At the r²SCAN level, LiNi5Si2 (R-3m) shows a density ρ of 7.14 g cm⁻³, an energy relative to competing phases of 29 meV atom⁻¹, a cohesive energy Ec of 4.70 eV/atom and a total DOS at the Fermi energy of 0.59 per eV per atom.
According to r²SCAN, Cs2NaP (P63/mmc) has a density ρ of 3.38 g cm⁻³, an energy relative to competing phases of 1 meV atom⁻¹ and a cohesive energy Ec of 1.82 eV/atom.
According to r2SCAN linear response, CoPd2 (Immm) (transition: Curie) has a θCW (linear response) of 1034 K, a linear-response magnon bandwidth W of 264 meV and a spin-wave stiffness D from linear response of 704 meV Å².
According to r2SCAN+D4, MoSeS (R-3m) has a density ρ of 5.91 g cm⁻³ and an energy relative to competing phases of 10 meV atom⁻¹.